Calculated properties

Compound  Case  Method  Remark  Share of the conduction band edge on V [%]  Spin splitting of the conduction band edge (minority minus majority) [eV]
HfS2 (P-3m1) with V on 11.1% of the Hf sites (1.7×10²¹ cm⁻³)  bulk layered crystal, periodic array of neutral dopants, at the undoped r2SCAN+rVV10 lattice, no spin-orbit coupling  TASK on r2SCAN+rVV10 geometries  not checked against measurements  38  -0.340
vanadium-doped R3m InGaZnO4 with a dopant concentration of 1.4×10²¹ cm⁻³ (11.1% of the gallium sites)  Ga and Zn on separate crystal planes, periodically arranged neutral dopants, cell fixed to the undoped r2SCAN one, site point group m, spin-orbit interaction omitted  TASK on r2SCAN geometries  not checked against measurements; another form is close in energy, and other methods may prefer it  0.7  0.025